Relaxed structures from a DFT study of Cu on Zn's site next to Sn on Zn's site in ZnO (P63mc)

They can include metastable forms and reference structures, such as a clean host or a free molecule. Learned potentials proposed many of the starting structures, and made any amorphous part.

A periodic cell (CuO150SnZn148, charge +1), relaxed in HSE06:
300
Lattice="16.2469 0 0 -8.1234 14.0702 0 0 0 15.663" pbc="T T T"
Zn 3.314 1.946 0.048
Zn 12.969 1.892 0.002
Zn -1.638 4.71 0.004
Zn 1.626 4.71 0.005
Zn 4.881 4.701 0.001
Zn -3.24 7.483 0.004
Zn 9.747 7.473 0.002
Zn 8.094 10.215 0.025
Zn -1.607 10.31 0.005
Zn 0.013 13.134 0.001
Zn -3.156 13.154 0.048
Zn 6.394 13.159 0.025
Zn -0.08 1.963 0.059
Zn -4.84 10.206 0.059
O -6.48 13.144 1.748
O -0.011 1.884 2.019
O 3.259 1.879 2.01
O 6.496 1.875 1.98
O 9.742 1.876 1.976
O 12.986 1.884 1.984
O -1.626 4.691 1.987
O 1.624 4.689 1.988
O 4.871 4.686 1.984
O 8.12 4.685 1.976
O 11.369 4.688 1.981
O -3.249 7.503 1.987
O -0.001 7.504 1.983
O 3.249 7.502 1.981
O 6.496 7.494 1.982
O 9.749 7.491 1.984
O -4.873 10.306 2.019
O -1.626 10.319 1.988
O 1.622 10.319 1.981
O 4.872 10.317 1.98
O 8.127 10.289 2.011
O -3.242 13.14 2.01
O -0.006 13.132 1.984
O 3.239 13.135 1.982
O 6.475 13.15 2.011
Zn 8.111 12.188 2.53
Zn 1.624 0.941 2.578
Zn 4.889 0.947 2.638
Zn 8.124 0.939 2.609
Zn 11.363 0.94 2.608
Zn 14.597 0.951 2.631
Zn -0.002 3.773 2.631
Zn 3.248 3.768 2.629
Zn 6.5 3.753 2.609
Zn 9.745 3.75 2.606
Zn 12.992 3.758 2.612
Zn -1.622 6.568 2.615
Zn 1.625 6.572 2.61
Zn 4.87 6.564 2.61
Zn 8.12 6.557 2.608
Zn 11.375 6.559 2.612
Zn -3.233 9.368 2.631
Zn 0.004 9.378 2.61
Zn 3.245 9.378 2.605
Zn 6.482 9.366 2.614
Zn 9.746 9.353 2.631
Zn -4.872 12.193 2.578
Zn -1.612 12.186 2.629
Zn 1.62 12.192 2.61
Zn 4.853 12.188 2.614
O 8.142 12.205 4.532
O 1.624 0.918 4.562
O 4.873 0.938 4.613
O 8.12 0.938 4.593
O 11.369 0.939 4.591
O 14.619 0.945 4.607
O 3.245 3.75 4.607
O 6.497 3.75 4.593
O 0.002 3.755 4.608
O 9.746 3.751 4.59
O 12.996 3.754 4.595
O -1.625 6.566 4.597
O 1.624 6.567 4.593
O 4.872 6.563 4.593
O 8.122 6.563 4.591
O 11.374 6.564 4.595
O -3.246 9.381 4.608
O 0 9.38 4.593
O 3.245 9.378 4.588
O 6.492 9.377 4.594
O 9.752 9.374 4.607
O -4.893 12.205 4.562
O -1.629 12.192 4.607
O 1.62 12.194 4.593
O 4.868 12.19 4.594
Zn 0.003 1.876 5.206
Zn 3.242 1.874 5.213
Zn 6.504 1.879 5.226
Zn 9.746 1.877 5.218
Zn 12.986 1.881 5.221
Zn -1.63 4.692 5.224
Zn 1.625 4.699 5.228
Zn 4.877 4.69 5.222
Zn 8.123 4.688 5.218
Zn 11.368 4.688 5.219
Zn -3.251 7.499 5.224
Zn 0 7.505 5.219
Zn 3.249 7.505 5.217
Zn 6.498 7.499 5.216
Zn 9.746 7.493 5.221
Zn -4.873 10.322 5.206
Zn -1.618 10.314 5.228
Zn 1.625 10.318 5.217
Zn 4.867 10.314 5.216
Zn 8.119 10.323 5.18
Zn -6.506 13.129 5.233
Zn -3.256 13.127 5.213
Zn 0.001 13.135 5.222
Zn 3.244 13.135 5.216
Zn 6.5 13.127 5.18
O 0.004 1.878 7.197
O 3.245 1.875 7.205
O 6.498 1.876 7.209
O 9.746 1.877 7.203
O 12.991 1.879 7.203
O -1.628 4.691 7.207
O 1.624 4.692 7.21
O 4.875 4.688 7.206
O 8.122 4.688 7.203
O 11.37 4.689 7.203
O -3.251 7.502 7.207
O 0 7.505 7.203
O 3.25 7.505 7.201
O 6.5 7.498 7.199
O 9.747 7.498 7.203
O -4.871 10.321 7.197
O -1.623 10.318 7.21
O 1.625 10.319 7.201
O 4.873 10.318 7.198
O 8.121 10.311 7.171
O -6.5 13.132 7.237
O -3.253 13.129 7.205
O -0.001 13.135 7.205
O 3.244 13.137 7.199
O 6.491 13.134 7.171
Zn 4.878 0.94 7.821
Zn 8.126 0.94 7.83
Zn 11.369 0.939 7.829
Zn 14.615 0.939 7.805
Zn 1.62 0.965 7.815
Zn -0.004 3.76 7.823
Zn 3.251 3.76 7.824
Zn 6.501 3.754 7.83
Zn 9.747 3.752 7.828
Zn 12.993 3.753 7.829
Zn -1.623 6.567 7.827
Zn 1.626 6.572 7.828
Zn 4.873 6.567 7.825
Zn 8.122 6.563 7.829
Zn 11.371 6.562 7.829
Zn -3.245 9.373 7.823
Zn 0.005 9.379 7.828
Zn 3.249 9.38 7.825
Zn 6.494 9.373 7.812
Zn 9.745 9.374 7.805
Zn -4.854 12.178 7.815
Zn -1.617 12.193 7.824
Zn 1.625 12.193 7.825
Zn 4.866 12.194 7.812
Zn 8.084 12.172 7.775
O 1.62 0.933 9.848
O 4.871 0.937 9.811
O 8.122 0.938 9.815
O 11.374 0.939 9.814
O 14.623 0.949 9.79
O 0.002 3.757 9.811
O 3.247 3.751 9.811
O 6.498 3.751 9.815
O 9.747 3.752 9.813
O 12.998 3.755 9.813
O -1.62 6.569 9.811
O 1.627 6.569 9.812
O 4.872 6.566 9.809
O 8.124 6.567 9.814
O 11.375 6.566 9.813
O -3.245 9.38 9.811
O 0.003 9.381 9.812
O 3.251 9.381 9.809
O 6.494 9.376 9.796
O 9.757 9.376 9.79
O -4.881 12.193 9.848
O -1.627 12.193 9.811
O 1.623 12.193 9.809
O 4.868 12.193 9.796
O 8.096 12.179 9.779
Zn -6.534 13.112 10.139
Zn -0.03 1.895 10.435
Zn 3.268 1.891 10.435
Zn 6.504 1.879 10.437
Zn 9.749 1.877 10.437
Zn 12.995 1.88 10.439
Zn -1.629 4.696 10.432
Zn 1.625 4.699 10.433
Zn 4.877 4.695 10.432
Zn 8.125 4.691 10.437
Zn 11.371 4.689 10.435
Zn -3.247 7.498 10.432
Zn 0.003 7.507 10.434
Zn 3.252 7.508 10.433
Zn 6.496 7.503 10.434
Zn 9.749 7.5 10.439
Zn -4.873 10.283 10.435
Zn -1.617 10.315 10.433
Zn 1.629 10.319 10.433
Zn 4.877 10.32 10.43
Zn 8.123 10.283 10.43
Zn -3.227 13.142 10.435
Zn 0.005 13.132 10.432
Zn 3.247 13.131 10.434
Zn 6.468 13.151 10.43
O 0.002 1.911 12.426
O 3.258 1.89 12.425
O 6.493 1.873 12.426
O 9.745 1.877 12.423
O 12.988 1.904 12.424
O -1.628 4.699 12.419
O 1.629 4.698 12.421
O 4.877 4.688 12.418
O 8.122 4.688 12.423
O 11.369 4.688 12.42
O -3.244 7.498 12.419
O 0.003 7.506 12.421
O 3.249 7.503 12.419
O 6.491 7.486 12.418
O 9.767 7.483 12.424
O 8.175 10.151 12.399
O -4.844 10.303 12.426
O -1.616 10.319 12.421
O 1.624 10.319 12.419
O 4.864 10.313 12.417
O -3.233 13.133 12.425
O -0.001 13.136 12.418
O 3.229 13.135 12.418
O 6.379 13.261 12.399
Cu 7.661 11.928 12.717
Zn 8.126 0.94 13.042
Zn 11.375 0.939 13.038
Zn 1.619 1.027 13.007
Zn -0.002 3.793 13.049
Zn 3.255 3.777 13.045
Zn 6.501 3.754 13.042
Zn 9.747 3.752 13.043
Zn 12.992 3.769 13.048
Zn -1.617 6.571 13.044
Zn 1.628 6.576 13.046
Zn 4.87 6.564 13.042
Zn 8.125 6.568 13.038
Zn 11.384 6.554 13.048
Zn -3.215 9.358 13.049
Zn 0.01 9.378 13.046
Zn 3.245 9.378 13.043
Zn 6.485 9.362 13.046
Zn -4.8 12.145 13.007
Zn -1.6 12.187 13.045
Zn 1.62 12.192 13.042
Zn 4.851 12.192 13.046
Zn 4.878 0.941 13.052
Zn 14.616 0.995 13.074
Zn 9.794 9.347 13.074
O -6.446 13.163 13.197
O 4.859 0.93 15.044
O 8.116 0.934 15.031
O 11.367 0.939 15.029
O 6.492 3.748 15.031
O -0.004 3.782 15.036
O 3.248 3.769 15.033
O 9.746 3.751 15.031
O 12.998 3.76 15.036
O -1.617 6.571 15.03
O 1.625 6.572 15.032
O 4.864 6.561 15.029
O 8.121 6.561 15.029
O 11.38 6.563 15.036
O -3.226 9.362 15.036
O 0.004 9.378 15.032
O 3.243 9.377 15.03
O 6.474 9.351 15.036
O -1.611 12.185 15.033
O 1.615 12.189 15.029
O 4.836 12.188 15.036
O 1.609 1.037 15.132
O 14.621 0.955 15.061
O 9.762 9.371 15.061
O -4.796 12.132 15.132
O 8.03 12.141 15.266
Sn -6.531 13.114 15.298
Zn 6.509 1.882 15.66
Zn 9.742 1.878 15.654
Zn 8.121 4.685 15.654
Zn 11.366 4.687 15.66
Zn 0.004 7.507 15.661
Zn 3.248 7.507 15.658
Zn 6.489 7.478 15.661
Zn 1.627 10.316 15.658
Zn 4.862 10.312 15.657
Zn 3.221 13.137 15.661

A periodic cell (CuO150SnZn148, charge +2, net moment 1 μB), relaxed in DD-r2SCAN (23.1% exact exchange):
300
Lattice="16.1289 0 0 -8.0644 13.968 0 0 0 15.5288" pbc="T T T"
Zn -0.075 1.943 0.02
Zn 3.299 1.943 0.026
Zn 1.611 4.682 0.004
Zn 9.671 7.439 0.001
Zn -4.814 10.146 0.028
Zn -1.597 10.233 0.005
Zn 4.808 10.23 0
Zn 8.023 10.164 0.036
Zn -3.125 13.065 0.028
O 6.459 13.014 1.915
O -6.42 13.069 1.942
O 0.005 1.847 1.967
O 12.917 1.849 1.961
O 3.224 1.861 1.972
O 6.445 1.861 1.963
O 9.678 1.864 1.959
O 1.61 4.647 1.97
O -1.613 4.651 1.962
O 4.838 4.656 1.962
O 8.064 4.663 1.961
O 11.29 4.662 1.961
O -0.007 7.448 1.963
O 3.222 7.447 1.964
O -3.235 7.458 1.964
O 6.453 7.46 1.965
O 9.667 7.485 1.97
O -1.627 10.248 1.971
O 1.605 10.245 1.963
O 4.834 10.244 1.968
O -4.857 10.263 1.974
O 8.038 10.306 1.991
O -3.236 13.04 1.974
O -0.007 13.039 1.962
O 3.224 13.039 1.957
Zn 4.85 0.94 2.616
Zn 8.067 0.936 2.584
Zn 11.285 0.935 2.582
Zn 14.51 0.924 2.599
Zn -0.007 3.736 2.6
Zn 3.231 3.745 2.603
Zn 6.456 3.729 2.585
Zn 9.676 3.728 2.581
Zn 12.897 3.724 2.581
Zn -1.62 6.519 2.584
Zn 1.607 6.52 2.585
Zn 4.836 6.52 2.585
Zn 8.064 6.519 2.588
Zn 11.28 6.524 2.583
Zn -3.226 9.306 2.603
Zn -0.005 9.31 2.585
Zn 3.211 9.307 2.585
Zn 6.422 9.298 2.61
Zn 9.66 9.329 2.622
Zn -1.601 12.104 2.603
Zn 1.607 12.105 2.583
Zn 4.807 12.098 2.588
Zn 1.618 1.006 2.665
Zn -4.787 12.082 2.666
Cu 7.843 12.034 2.757
O 11.299 0.926 4.548
O 9.679 3.723 4.548
O 12.909 3.713 4.548
O 11.29 6.517 4.55
O 1.62 12.106 4.55
O 1.618 0.919 4.593
O 4.835 0.928 4.574
O 8.066 0.93 4.55
O 14.534 0.902 4.558
O 0.001 3.707 4.562
O 3.225 3.716 4.564
O 6.451 3.724 4.551
O -1.616 6.514 4.55
O 1.611 6.513 4.552
O 4.839 6.518 4.551
O 8.066 6.521 4.554
O -3.234 9.317 4.564
O -0.004 9.312 4.551
O 3.229 9.313 4.552
O 6.461 9.317 4.569
O 9.679 9.317 4.578
O -4.833 12.109 4.595
O -1.615 12.108 4.565
O 4.865 12.107 4.551
O 8.109 12.084 4.631
Zn -0.005 1.86 5.211
Zn 3.237 1.869 5.215
Zn 6.461 1.866 5.179
Zn 9.683 1.861 5.167
Zn 12.909 1.855 5.171
Zn -1.615 4.654 5.173
Zn 1.611 4.656 5.179
Zn 4.843 4.657 5.176
Zn 8.068 4.654 5.17
Zn 11.294 4.651 5.166
Zn -3.226 7.445 5.175
Zn -0.002 7.448 5.169
Zn 3.223 7.448 5.17
Zn 6.45 7.441 5.18
Zn 9.681 7.438 5.181
Zn -4.836 10.235 5.218
Zn -1.611 10.241 5.181
Zn 1.611 10.241 5.169
Zn 4.835 10.24 5.182
Zn 8.068 10.205 5.246
Zn -3.207 13.042 5.216
Zn 0.01 13.038 5.174
Zn 3.232 13.034 5.171
Zn 6.452 13.028 5.235
Zn -6.424 13.04 5.255
O 6.453 1.862 7.146
O 9.681 1.861 7.136
O 12.911 1.856 7.139
O -1.612 4.652 7.14
O 1.613 4.653 7.146
O 4.84 4.654 7.143
O 8.066 4.656 7.139
O 11.293 4.653 7.135
O -3.228 7.449 7.143
O -0.002 7.448 7.137
O 3.226 7.448 7.137
O 6.453 7.448 7.146
O 9.679 7.449 7.148
O -1.614 10.243 7.148
O 1.613 10.243 7.136
O 4.84 10.243 7.147
O 0.003 13.037 7.142
O 3.234 13.034 7.138
O 0.006 1.855 7.174
O 3.223 1.859 7.178
O -4.839 10.248 7.181
O 8.067 10.241 7.201
O -6.445 13.037 7.214
O -3.227 13.035 7.18
O 6.464 13.029 7.187
Zn 1.616 0.938 7.813
Zn 4.85 0.937 7.778
Zn 8.071 0.933 7.757
Zn 11.291 0.931 7.753
Zn 14.511 0.935 7.781
Zn -0.001 3.733 7.764
Zn 3.228 3.735 7.767
Zn 6.456 3.727 7.759
Zn 9.679 3.723 7.753
Zn 12.902 3.723 7.754
Zn -1.612 6.517 7.754
Zn 1.612 6.521 7.754
Zn 4.837 6.517 7.758
Zn 8.065 6.513 7.762
Zn 11.292 6.511 7.76
Zn -3.216 9.304 7.77
Zn 0.003 9.309 7.755
Zn 3.221 9.308 7.754
Zn 6.439 9.3 7.777
Zn 9.685 9.296 7.789
Zn -4.826 12.101 7.817
Zn -1.599 12.101 7.767
Zn 1.616 12.104 7.752
Zn 4.831 12.098 7.774
Zn 8.07 12.099 7.82
O 8.067 0.932 9.729
O 11.289 0.932 9.725
O -0.002 3.731 9.736
O 3.226 3.732 9.739
O 6.453 3.727 9.73
O 9.678 3.725 9.725
O 12.901 3.725 9.726
O -1.613 6.519 9.725
O 1.611 6.521 9.724
O 4.837 6.52 9.728
O 8.064 6.518 9.734
O 11.289 6.517 9.731
O -3.222 9.308 9.742
O 0.001 9.31 9.725
O 3.222 9.31 9.725
O 6.445 9.307 9.747
O -1.607 12.103 9.74
O 1.613 12.103 9.723
O 4.833 12.102 9.744
O 1.614 0.931 9.797
O 4.845 0.935 9.751
O 14.511 0.934 9.753
O 9.679 9.304 9.759
O -4.837 12.105 9.801
O 8.068 12.106 9.805
Zn -0.017 1.882 10.346
Zn 3.246 1.882 10.347
Zn 6.467 1.871 10.348
Zn 9.678 1.866 10.34
Zn 12.888 1.871 10.346
Zn -1.621 4.662 10.34
Zn 1.612 4.667 10.341
Zn 4.846 4.663 10.343
Zn 8.068 4.654 10.343
Zn 11.288 4.654 10.342
Zn -3.225 7.44 10.343
Zn -0.001 7.45 10.338
Zn 3.223 7.449 10.339
Zn 6.449 7.438 10.348
Zn -1.604 10.238 10.343
Zn 1.611 10.242 10.338
Zn 4.826 10.235 10.346
Zn 8.058 10.215 10.35
Zn -3.198 13.045 10.349
Zn 0.01 13.04 10.34
Zn 3.214 13.041 10.339
Zn 6.427 13.043 10.349
Zn 9.678 7.432 10.356
Zn -4.831 10.218 10.355
Zn -6.447 13.039 10.382
O -0.013 1.877 12.334
O 3.24 1.876 12.336
O 6.457 1.868 12.324
O 9.675 1.867 12.314
O 12.893 1.869 12.321
O -1.622 4.66 12.314
O 1.612 4.661 12.316
O 4.845 4.661 12.317
O 8.066 4.657 12.317
O 11.286 4.658 12.316
O -3.23 7.444 12.318
O -0.003 7.45 12.312
O 3.223 7.449 12.312
O 6.451 7.444 12.322
O 9.675 7.447 12.332
O -4.84 10.227 12.345
O -1.613 10.242 12.318
O 1.609 10.244 12.311
O 4.832 10.238 12.319
O 8.058 10.227 12.339
O -3.21 13.045 12.338
O 0.003 13.043 12.314
O 3.214 13.044 12.312
O 6.432 13.044 12.34
O -6.45 13.041 12.43
Zn 1.613 0.989 12.836
Zn -4.792 12.081 12.841
Zn 8.021 12.082 12.826
Zn 4.858 0.945 12.933
Zn 8.071 0.934 12.93
Zn 11.279 0.935 12.928
Zn 14.494 0.95 12.922
Zn 6.456 3.732 12.931
Zn 9.676 3.726 12.93
Zn 12.895 3.734 12.931
Zn -0.007 3.757 12.923
Zn 3.231 3.756 12.924
Zn -1.612 6.522 12.926
Zn 1.61 6.527 12.928
Zn 4.832 6.522 12.928
Zn 8.06 6.511 12.935
Zn 11.29 6.513 12.935
Zn -3.206 9.294 12.927
Zn 0.004 9.308 12.928
Zn 3.213 9.306 12.928
Zn 6.428 9.294 12.93
Zn 9.672 9.293 12.943
Zn -1.587 12.097 12.925
Zn 1.609 12.101 12.925
Zn 4.803 12.094 12.913
O 1.61 0.931 14.917
O 4.824 0.926 14.915
O 8.06 0.928 14.905
O 11.291 0.928 14.903
O 14.527 0.933 14.905
O 0.003 3.744 14.9
O 3.218 3.743 14.901
O 6.445 3.727 14.906
O 9.675 3.728 14.904
O 12.904 3.728 14.906
O -1.613 6.524 14.9
O 1.608 6.524 14.9
O 4.831 6.525 14.902
O 8.059 6.527 14.91
O 11.285 6.53 14.91
O -3.217 9.313 14.904
O -0.002 9.31 14.9
O 3.214 9.308 14.9
O 6.434 9.316 14.909
O 9.662 9.34 14.929
O -4.848 12.112 14.922
O -1.607 12.094 14.902
O 1.606 12.099 14.898
O 4.815 12.089 14.89
O 8.07 12.114 14.909
Zn 6.467 1.874 15.525
Zn 9.675 1.867 15.518
Zn 12.883 1.875 15.52
Zn -1.624 4.675 15.523
Zn 4.846 4.675 15.523
Zn 8.064 4.658 15.52
Zn 11.285 4.66 15.52
Zn -3.22 7.438 15.525
Zn 6.439 7.438 15.524
Zn -0.001 7.453 15.523
Zn 3.217 7.451 15.524
Zn 1.606 10.239 15.522
Sn -6.456 13.043 15.523
Zn 0.014 13.038 15.523
Zn 3.2 13.038 15.517
Zn 6.344 13.063 15.502

A periodic cell (CuO150SnZn148, charge +1), relaxed in DD-r2SCAN (23.1% exact exchange):
300
Lattice="16.1289 0 0 -8.0644 13.968 0 0 0 15.5288" pbc="T T T"
Zn 3.287 1.932 0.043
Zn 12.876 1.878 0.001
Zn -1.626 4.676 0.004
Zn 1.615 4.678 0.005
Zn 4.845 4.666 0.001
Zn -3.215 7.429 0.004
Zn 9.676 7.419 0.001
Zn 8.032 10.138 0.019
Zn -1.594 10.234 0.005
Zn 0.011 13.038 0.001
Zn -3.135 13.056 0.043
Zn 6.344 13.062 0.019
Zn -0.076 1.95 0.054
Zn -4.802 10.134 0.054
O -6.436 13.046 1.716
O -0.008 1.867 2
O 3.232 1.862 1.991
O 6.446 1.86 1.964
O 9.67 1.862 1.959
O 12.893 1.869 1.968
O 4.834 4.65 1.969
O -1.613 4.656 1.972
O 1.612 4.654 1.973
O 8.06 4.651 1.959
O 11.287 4.654 1.964
O -0.001 7.449 1.967
O 3.225 7.448 1.964
O 6.449 7.44 1.965
O 9.678 7.439 1.968
O -3.226 7.45 1.972
O -4.839 10.235 2
O -1.616 10.245 1.973
O 1.61 10.244 1.964
O 4.837 10.243 1.963
O 8.069 10.218 1.989
O -3.224 13.043 1.991
O -0.009 13.036 1.969
O 3.216 13.04 1.965
O 6.431 13.054 1.989
Zn 8.056 12.101 2.508
Zn 1.611 0.926 2.555
Zn 4.85 0.938 2.618
Zn 8.064 0.932 2.585
Zn 11.28 0.933 2.584
Zn 14.493 0.943 2.607
Zn -0.001 3.742 2.61
Zn 3.224 3.736 2.607
Zn 6.452 3.724 2.585
Zn 9.673 3.723 2.581
Zn 12.897 3.73 2.589
Zn -1.611 6.52 2.592
Zn 1.613 6.523 2.586
Zn 4.834 6.515 2.587
Zn 8.061 6.509 2.584
Zn 11.292 6.511 2.589
Zn -3.212 9.303 2.61
Zn 0.004 9.31 2.586
Zn 3.222 9.311 2.58
Zn 6.437 9.299 2.589
Zn 9.676 9.287 2.607
Zn -4.845 12.107 2.555
Zn -1.605 12.099 2.607
Zn 1.607 12.104 2.587
Zn 4.82 12.1 2.589
O 1.612 0.907 4.522
O 3.222 9.311 4.549
O -4.861 12.118 4.522
O 8.085 12.118 4.491
O 4.834 0.929 4.579
O 8.06 0.931 4.554
O 11.286 0.932 4.552
O 14.515 0.937 4.569
O 0.002 3.724 4.572
O 3.221 3.719 4.571
O 6.449 3.721 4.554
O 9.674 3.724 4.55
O 12.902 3.727 4.556
O -1.613 6.519 4.558
O 1.612 6.518 4.554
O 4.836 6.514 4.554
O 8.063 6.515 4.552
O 11.291 6.517 4.556
O -3.226 9.315 4.572
O -0.001 9.312 4.554
O 6.447 9.311 4.555
O 9.682 9.309 4.569
O -1.621 12.105 4.571
O 1.608 12.107 4.554
O 4.835 12.103 4.555
Zn 8.061 10.252 5.139
Zn 6.457 13.03 5.139
Zn 0.007 1.858 5.167
Zn 3.213 1.856 5.176
Zn 6.455 1.865 5.18
Zn 9.674 1.863 5.172
Zn 12.893 1.866 5.174
Zn -1.618 4.657 5.177
Zn 1.613 4.664 5.182
Zn 4.841 4.655 5.176
Zn 8.063 4.654 5.172
Zn 11.286 4.654 5.173
Zn -3.228 7.445 5.177
Zn 6.451 7.446 5.17
Zn 9.675 7.44 5.174
Zn 0.001 7.45 5.173
Zn 3.226 7.451 5.17
Zn -1.606 10.24 5.182
Zn 1.613 10.243 5.17
Zn 4.832 10.24 5.169
Zn -4.839 10.252 5.167
Zn -6.459 13.033 5.198
Zn -3.238 13.03 5.176
Zn 0 13.04 5.176
Zn 3.222 13.039 5.17
O 0.009 1.86 7.144
O 6.449 1.862 7.148
O 9.675 1.863 7.141
O 12.898 1.865 7.141
O -1.616 4.656 7.145
O 1.613 4.658 7.149
O 4.839 4.653 7.144
O 8.063 4.654 7.141
O 11.287 4.655 7.141
O -3.228 7.448 7.145
O 6.453 7.445 7.138
O 9.677 7.445 7.141
O 0 7.45 7.141
O 3.227 7.451 7.139
O -1.611 10.243 7.149
O 1.614 10.244 7.139
O 4.838 10.243 7.136
O 8.063 10.242 7.114
O -4.837 10.253 7.144
O -0.002 13.039 7.144
O 3.222 13.041 7.138
O 6.449 13.037 7.114
O 3.215 1.856 7.152
O -6.453 13.037 7.181
O -3.237 13.031 7.152
Zn 14.509 0.931 7.737
Zn 6.449 9.307 7.744
Zn 9.673 9.307 7.737
Zn 4.833 12.106 7.744
Zn 8.033 12.088 7.729
Zn 1.607 0.946 7.775
Zn 4.841 0.933 7.754
Zn 8.067 0.933 7.761
Zn 11.287 0.932 7.76
Zn -0.003 3.731 7.754
Zn 3.227 3.731 7.755
Zn 6.454 3.727 7.761
Zn 9.676 3.724 7.759
Zn 12.898 3.726 7.76
Zn -1.611 6.52 7.757
Zn 1.615 6.524 7.759
Zn 4.838 6.52 7.755
Zn 8.063 6.516 7.76
Zn 11.288 6.515 7.76
Zn -3.223 9.307 7.754
Zn 0.006 9.311 7.759
Zn 3.227 9.313 7.756
Zn -4.829 12.094 7.775
Zn -1.608 12.104 7.755
Zn 1.614 12.105 7.755
O 4.836 0.93 9.73
O 8.063 0.932 9.732
O 11.291 0.932 9.73
O 14.516 0.941 9.707
O 0.003 3.731 9.727
O 3.223 3.725 9.728
O 6.451 3.724 9.731
O 9.676 3.724 9.729
O 12.904 3.727 9.729
O -1.608 6.522 9.727
O 1.616 6.523 9.728
O 4.837 6.518 9.724
O 8.065 6.52 9.73
O 11.292 6.518 9.729
O -3.219 9.312 9.727
O 0.005 9.313 9.728
O 3.228 9.314 9.725
O 6.448 9.309 9.713
O 9.686 9.308 9.707
O -1.615 12.104 9.728
O 1.612 12.105 9.724
O 4.834 12.105 9.713
O 8.041 12.092 9.715
O 1.606 0.918 9.791
O -4.854 12.108 9.791
Zn -6.493 13.013 10.157
Zn -0.033 1.885 10.345
Zn 3.246 1.879 10.345
Zn 6.458 1.866 10.347
Zn 9.679 1.863 10.346
Zn 12.9 1.866 10.348
Zn -1.617 4.662 10.339
Zn 1.614 4.666 10.341
Zn 4.841 4.662 10.34
Zn 8.065 4.658 10.346
Zn 11.288 4.655 10.343
Zn -3.223 7.443 10.339
Zn 6.449 7.449 10.343
Zn 9.678 7.446 10.348
Zn 0.004 7.452 10.343
Zn 3.229 7.455 10.342
Zn -4.836 10.204 10.345
Zn -1.604 10.24 10.341
Zn 1.619 10.244 10.342
Zn 4.842 10.245 10.339
Zn 8.065 10.208 10.347
Zn -3.202 13.047 10.345
Zn 0.006 13.037 10.34
Zn 3.224 13.036 10.343
Zn 6.421 13.055 10.347
O -0.004 1.904 12.32
O 3.24 1.881 12.321
O 6.448 1.861 12.32
O 9.675 1.863 12.317
O 12.891 1.893 12.318
O -1.617 4.667 12.312
O 1.618 4.666 12.315
O 4.843 4.655 12.311
O 8.064 4.654 12.317
O 11.286 4.654 12.314
O -3.219 7.441 12.312
O 6.444 7.432 12.312
O 9.697 7.424 12.318
O 0.004 7.452 12.314
O 3.227 7.45 12.313
O 8.119 10.074 12.298
O -4.805 10.219 12.32
O -1.602 10.244 12.315
O 1.613 10.244 12.313
O 4.831 10.239 12.31
O -3.203 13.04 12.321
O 0.001 13.042 12.311
O 3.207 13.04 12.312
O 6.332 13.17 12.298
Cu 7.621 11.85 12.632
Zn 4.845 0.936 12.939
Zn 8.068 0.933 12.929
Zn 11.293 0.932 12.924
Zn 1.606 1.03 12.881
Zn 6.454 3.728 12.929
Zn 9.676 3.724 12.929
Zn 12.898 3.744 12.935
Zn -0.003 3.772 12.936
Zn 3.233 3.754 12.932
Zn -1.604 6.524 12.931
Zn 1.617 6.53 12.932
Zn 4.835 6.517 12.929
Zn 8.066 6.521 12.924
Zn 11.303 6.505 12.935
Zn -3.187 9.287 12.936
Zn 0.012 9.31 12.932
Zn 3.223 9.311 12.929
Zn 6.44 9.296 12.931
Zn -4.757 12.051 12.881
Zn -1.585 12.098 12.932
Zn 1.61 12.104 12.929
Zn 4.818 12.104 12.931
Zn 14.507 0.993 12.963
Zn 9.726 9.274 12.963
O -6.402 13.066 13.038
O 4.821 0.922 14.915
O 8.056 0.927 14.904
O 11.285 0.932 14.901
O 14.517 0.949 14.934
O 3.223 3.743 14.905
O 6.443 3.72 14.904
O 9.675 3.724 14.903
O 12.905 3.733 14.909
O -0.003 3.757 14.907
O -1.605 6.523 14.902
O 1.613 6.524 14.903
O 4.828 6.512 14.901
O 8.062 6.514 14.901
O 11.298 6.516 14.909
O -3.199 9.294 14.907
O 0.005 9.31 14.903
O 3.219 9.308 14.901
O 6.424 9.281 14.906
O 9.692 9.305 14.934
O -1.599 12.095 14.905
O 1.601 12.1 14.901
O 4.797 12.098 14.906
O 1.597 1.028 14.984
O -4.763 12.044 14.984
O 7.965 12.049 15.105
Sn -6.487 13.017 15.146
Zn 6.458 1.867 15.524
Zn 9.671 1.863 15.517
Zn 8.062 4.65 15.517
Zn 11.283 4.653 15.524
Zn 6.441 7.422 15.525
Zn 0.005 7.453 15.525
Zn 3.225 7.453 15.523
Zn 1.615 10.242 15.523
Zn 4.826 10.236 15.521
Zn 3.196 13.042 15.525
